Simulation summary

formula & symmetry & case & functional & remark & result \\
\hline
low-density a-InGaZnO4 model with ρ = 5.53 g·cm⁻³ & - & Ga atom (bonded to 4 O at 1.83 to 1.90 Å) (the higher in coupling of 2 such), quenched sample no. 5, free of defects & r2SCAN with semicore states & such values missed their lab check; a learned potential made the glass; the sign means little, as η is near 1 & quadrupole coupling C_Q of ⁷¹Ga -11.0 MHz \\
isolated neutral V–Se atom pair & - & lowest potential curve found, separated-atom asymptote set to zero & scalar-relativistic r2SCAN & not checked against measurements & interaction energy (0.25 Å apart) 8355.6 eV; interaction energy (0.3 Å apart) 5446.4 eV; interaction energy (0.35 Å apart) 3764.5 eV; interaction energy (0.4 Å apart) 2611.5 eV; interaction energy (0.45 Å apart) 1817.0 eV; interaction energy (0.5 Å apart) 1301.5 eV \\
amorphous mixed oxide of indium, gallium and zinc in the atomic proportions 3:1:2 & - & metal atom (of those within 4 Å) whose 1s level changes most at interstitial H (charge +1) & r2SCAN ΔSCF & not checked against measurements; a learned potential made the glass; some sites include a lasting rearrangement of the glass & scatter (1σ) of the core-level Zn 2p binding-energy shift (over 6 sites where that is Zn) 0.42 eV \\
amorphous Al2O3 with 7.2 OH groups/nm² & - & C atom (bonded to 3 H and C; C-C 1.49 Å) of intact adsorbed acetone, adsorbate coverage of 0.90 per nm² & HSE06 ΔSCF on r2SCAN+rVV10 geometries & one small patch, and a learned potential made the glass; the surface is metastable, as it has a lower form & core-level C 1s binding energy (from the vacuum level of the adsorbate-free surface, calibrated to one measured line) 291.70 eV \\
isolated neutral Ti–Ta atom pair & - & lowest-lying state found, unrestricted orbitals & scalar-relativistic MP2 & less sure, as one determinant describes the pair poorly; unlike r2SCAN's & net number of unpaired spins (1.8 Å apart) 1 \\
gaseous MoCl3(OtBu) & - & name: (tert-butoxo)trichloromolybdenum & binary-encounter-Bethe (BEB) theory on Hartree-Fock orbitals with an ωB97M-V threshold & not checked against measurements; Hartree-Fock's electronic state may differ from DFT's & total electron-impact ionization cross section at 70 eV 23.6 Å²; total electron-impact ionization cross section at 100 eV 23.3 Å²; total electron-impact ionization cross section at 200 eV 18.7 Å²; total electron-impact ionization cross section at 500 eV 11.1 Å²; total electron-impact ionization cross section at 1000 eV 6.74 Å² \\
unfunctionalized Cu2O(111) & - & ordered monolayer of the thiol C12H10S (R-SH → RS* + H*, R = biphenyl-4-yl, H* on a surface anion), packing density 3.23 molecules/nm², 1 per supercell & optB88-vdW on rev-vdW-DF2 geometries & this kind of calculation missed its lab check; such changes were mostly too negative; a non-stoichiometric surface may be more stable; includes a rearrangement of the surface & change in work function on coating (the step in the vacuum level, with no band bending) -1.24 eV \\
reaction Ru(EtCp)(dmpd)* → Ru(dmpd)* + (EtCp)* on Ru(0001) precovered with 0.6 (EtCp) per nm² & - & 1.59 nm² cell, dmpd: 2,4-dimethylpentadienyl & RPBE//rev-vdW-DF2 & DFT didn't follow the whole path; the saddle is mainly another motion than the bond's breaking; the clean surface's value is doubtful & energy of the transition state less that on the clean surface, both relative to the gas 0.48 eV \\
rutile-phase TiO2 & - & (111) film clamped to the lattice of MoO2, space group C2/c, the ideal rutile cell's axes a ≤ b, single domain at 0 K and fixed strain & PBEsol & the same calculation in r2SCAN+rVV10 missed its lab check; undoped rutile TiO2 comes out much too soft & lowest principal static permittivity 52.0; middle principal static permittivity 105; highest principal static permittivity 178 \\
GaN (wurtzite), Ca content 8.33% and Ge content 8.33% of cation sites & - & fully relaxed, single Ga40Ca4Ge4N48 SQS, single domain & HSE06 & not checked against measurements & elastic constant C11 321 GPa; elastic constant C12 124 GPa; elastic constant C13 101 GPa; elastic constant C33 336 GPa; elastic constant C44 86 GPa \\
Nb at the Σ7 (321)[-111] symmetric tilt grain boundary in bcc Mo & - & substituting on the most open Mo site, one solute atom per 0.93 nm² & r2SCAN & this method missed its lab check & segregation energy from a substitutional site in bulk Mo (negative if bound) -0.28 eV \\
surface reaction NH3* + O* → NH2* + OH* on the Si-terminated (112) surface of tetragonal MoSi2 & - & - & optB88-vdW//rev-vdW-DF2 & not checked against measurements & reaction energy (each species adsorbed separately) -0.52 eV \\
amorphous oxide of In and Zn in the atomic ratio 1:1 & - & Zn atom (bonded to 4 O at 1.95 to 2.01 Å), quenched sample no. 4, free of defects & r2SCAN & such values missed their lab check; a learned potential made the glass & quadrupole coupling C_Q of ⁶⁷Zn 25.1 MHz; field-gradient asymmetry η 0.03 \\
first intermediate in the aqueous cleavage of the Ge-H bond of Ge(GeH3)(OH)2-H (a cluster model of germanium) by OH⁻ & - & 3 further explicit waters, etchant at 1 mol/L, associative path; at this point: adduct & ωB97M-V/SMD//B3LYP-D4 & - & Ge-H Wiberg bond order (bond to the leaving group) 0.88; intrinsic atomic orbital charge on the central Ge 1.04 e; intrinsic atomic orbital charge on the leaving H -0.14 e \\
reaction 2 WOF4(g) + 3 SiCl4(g) + 6 H2(g) → W(s) + WO2F2(g) + 3 SiF2(g) + 12 HCl(g) & - & - & ωB97M(2) with measured sublimation enthalpies & the same calculation in ωB97M-V missed its lab check & reaction enthalpy at 298 K 9.08 eV \\
atomic O adsorbed on Rh(111) precovered with 7.6 O per nm² & - & 1.57 nm² cell & r2SCAN+rVV10//rev-vdW-DF2 & the same calculation in rev-vdW-DF2 missed its lab check on clean surfaces; the search may have missed a lower arrangement of the layer; the slab's lower magnetic state isn't used; the clean surface's cell may differ in width & change in adsorption energy from the clean surface (positive if weaker) 0.82 eV \\
diffusion of the Al self-interstitial along the coincidence interface of Al-terminated θ-CuAl2(001) with two sheets of graphene & - & graphene strained by 3.5% and -0.4% to fit a 3:20 surface-cell match at 15° rotation & rev-vdW-DF2 & the same calculation in r2SCAN missed its lab check; an idealized interface; the defect's lowest form includes an antisite, and might come apart & segregation energy from the same defect in bulk CuAl2 (negative if bound) -0.41 eV \\
zinc-blende SiGe & F-43m & vacancy of Si next to interstitial F, an ordered alloy, net spin 2 μB at charge -1 and 1 μB at charge -2 & HSE06 & the same atoms are lower as another defect; the spin is unsure & mass-weighted displacement ΔQ between the charge states (-1/-2) 2.72 amu^½ Å; largest displacement of an atom between the charge states (-1/-2) 0.30 Å \\
a-HfO2 & - & reaction Hf-O + H2 → Hf-H + H-O of one molecule with one Hf-O bond, after reaction at a single typical 2.2 Å bond, target Hf originally 8-fold coordinated by O, leaving O 3-fold by Hf at 103° and 144° to the bond & r2SCAN+rVV10 & a learned potential made the glass; other bonds change too; the attacked bond doesn't fully break & Bader charge of the attacked Hf 2.60 e; Bader charge of the leaving O -1.32 e; Bader charge of the molecule's attacking H -0.56 e; Bader charge of the transferred H 0.63 e \\
formation of the NiCl⁺/H⁻ ion pair in electron collisions with free NiHCl molecules & - & - & ωB97M-V//ωB97X-D3(BJ) & not checked against measurements & thermochemical threshold energy at 0 K 10.80 eV \\
a-Si3N4 surface bearing 4.3 NH2 groups and 4.3 NH groups per nm² & - & reaction N-H* + HfCp2Cl2 → N-Hf(C5H5)2Cl* + HCl (HfCp2Cl2 = dichlorobis(cyclopentadienyl)hafnium) at a full inhibitor layer of acetic acid (bound by AcOH + NH2* → C2H3O2* + NH3; 4.3 per nm²), less one molecule per cell,, surface cell area 1.16 nm², p = 10 Pa & transition-state theory on HSE06-D3(BJ)//r2SCAN+rVV10 & not checked against measurements; its edge-sharing tetrahedra may be unusually reactive; one patch of a glass that a learned potential made; the slab has a lower form; with estimated vibrations & log10 of the rate constant of the reaction from the adsorbed state in s⁻¹ (250 °C) -18.4 \\
RbAgF3 & I4/mcm & r2SCAN structure & LAK & - & product ρλ of resistivity and mean free path (constant mean free path, along a) 43.8 ×10⁻¹⁶ Ω m²; product ρλ of resistivity and mean free path (constant mean free path, along c) 22.9 ×10⁻¹⁶ Ω m²; product ρλ of resistivity and mean free path (constant mean free path, from the conductivity's mean over directions) 33.6 ×10⁻¹⁶ Ω m² \\
surface reaction SiHCl3_ads → SiHCl2_ads + Cl_ads on NiSi(111), Ni/Si termination & - & - & r2SCAN+rVV10//rev-vdW-DF2 & the same calculation in rev-vdW-DF2 missed its lab check; a lower path, on which other bonds change too, may exist & activation barrier from the adsorbed reactant 0.71 eV; energy of the transition state relative to the gas-phase reactant 0.28 eV \\
Al-doped rutile TiO2 with 2 Al replacing Ti and 1 O vacancy per 8 formula units & - & most energetically favorable configuration examined, (110) film with -2% biaxial misfit strain, symmetry Cm, ideal rutile parent-cell axes a ≤ b, constant-strain monodomain response at 0 K & r2SCAN+rVV10 with PBEsol's Born charges and ε∞ & this method missed its lab check; undoped rutile TiO2 comes out much too soft & permittivity between fields of ±1 MV/cm (normal to the film) 23.7; polarization induced by 1 MV/cm (normal to the film, in the stiffer sense) 1.96 μC/cm²; energy density stored at 1 MV/cm (normal to the film, in the stiffer sense) 0.97 J/cm³ \\